Compound & Space group & System & Theory & Result \\
\hline
trigonal Co$_2$Au$_2$In$_3$Sb$_3$ & #156 & - & WC & density of states within about 0.2 eV of the Fermi level 0.585 states/eV per atom \\
tetragonal HfY$_4$N$_5$ & #87 & - & DFT-PBEsol & density of states within about 0.2 eV of the Fermi level 0.137 states/eV per atom \\
monoclinic GaIn$_3$P$_2$Sb$_2$ & #6 & lattice parameters set to In$_3$GaAs$_2$Sb$_2$ values & DFT-PBEsol & density of states within about 0.2 eV of the Fermi level 0.107 states/eV per atom \\
rhombohedral SnWS$_2$Se$_2$ & #160 & under 1.5 GPa pressure & rev-vdW-DF2 & density of states within about 0.2 eV of the Fermi level 0.314 states/eV per atom \\
monoclinic SeTe & #12 & biaxial ε$_∥$ = -2%, (001) plane & MN12-SX & density of states within about 0.2 eV of the Fermi level 0.196 states/eV per atom; mean Fermi velocity 8.819 10⁵ m/s \\
tetragonal NiCoLa$_2$C & #123 & - & DFT-HSE06 & density of states within about 0.2 eV of the Fermi level 0.417 states/eV per atom; shear modulus (Hill average) 34.59 GPa; Young's modulus (Hill average) 92.96 GPa; elastic constant C11 183.1 GPa; elastic constant C12 59.89 GPa; elastic constant C13 23.71 GPa \\
Nb4InAlC2 & P-6m2 & on the lattice of V4InAlC2 & DFT-HSE06 & density of states within about 0.2 eV of the Fermi level 0.280 states/eV per atom \\
trigonal Ni$_2$TiLaGe$_2$ & #164 & biaxial ε$_∥$ = +3%, (0001) plane & rVV10 & density of states within about 0.2 eV of the Fermi level 0.736 states/eV per atom \\
monoclinic AlIr$_3$WMo$_2$Ge$_2$ & #6 & - & DFT-PBEsol & density of states within about 0.2 eV of the Fermi level 1.020 states/eV per atom \\
cubic MoNb$_4$Ti & #216 & lattice parameters set to TiV$_4$Mo values & DFT (LDA) & density of states within about 0.2 eV of the Fermi level 0.743 states/eV per atom \\
cubic IrBa$_2$S$_6$ & #225 & - & DFT-PBEsol & density of states within about 0.2 eV of the Fermi level 1.068 states/eV per atom \\
monoclinic Sc$_6$Te$_2$S & #12 & - & DFT (LDA) & density of states within about 0.2 eV of the Fermi level 0.799 states/eV per atom \\
monoclinic NiBa$_4$P & #10 & - & SG4 & density of states within about 0.2 eV of the Fermi level 0.694 states/eV per atom \\
AgIrCu2Al2 & Fmm2 & on the lattice of RuIrCu2Al2 & optB88-vdW & density of states within about 0.2 eV of the Fermi level 0.321 states/eV per atom \\
PtLi & Pmmn & - & DFT-PBEsol & density of states within about 0.2 eV of the Fermi level 0.559 states/eV per atom; mean Fermi velocity 4.453 10⁵ m/s \\
tetragonal NbPSe & #129 & lattice parameters set to UPSe values & DFT-r2SCAN & density of states within about 0.2 eV of the Fermi level 0.733 states/eV per atom \\
L12 Pt$_3$Ni & #221 & - & LDA (VWN) & density of states within about 0.2 eV of the Fermi level 1.613 states/eV per atom; spin polarisation near the Fermi level -41.54 %; largest spin moment on one atom 0.673 μB \\
trigonal AlGa$_3$NAs$_3$ & #156 & - & v2-sregTM & density of states within about 0.2 eV of the Fermi level 0.066 states/eV per atom \\
cubic Cu$_4$IrTa & #216 & - & DFT-HSE06 & density of states within about 0.2 eV of the Fermi level 0.076 states/eV per atom \\
C11b Cr2Al & I4/mmm & +2% uniaxial strain along [100] & DFT-PBEsol & density of states within about 0.2 eV of the Fermi level 0.858 states/eV per atom; mean Fermi velocity 2.700 10⁵ m/s; energy relative to the unstrained cell 4.252 meV/atom; uniaxial stress, positive in tension 5.498 GPa \\
orthorhombic In$_3$GaP$_2$Bi$_2$ & #38 & lattice parameters set to In$_3$GaP$_2$Sb$_2$ values & PBEsol+D3(BJ) & density of states within about 0.2 eV of the Fermi level 0.068 states/eV per atom \\
Cd5Se3Te2 & R-3m & - & MS2 & density of states within about 0.2 eV of the Fermi level 0.230 states/eV per atom \\
U2BiN2 & I4/mmm & +1.6% biaxial strain in the (001) plane & DFT-PBEsol & density of states within about 0.2 eV of the Fermi level 1.745 states/eV per atom; spin polarisation near the Fermi level 97.34 %; largest spin moment on one atom 1.204 μB; energy relative to the unstrained cell 6.851 meV/atom; mean in-plane stress, positive in tension 3.529 GPa \\
tetragonal Au$_3$RuMg$_4$ & #123 & - & DFT-r2SCAN & density of states within about 0.2 eV of the Fermi level 0.529 states/eV per atom \\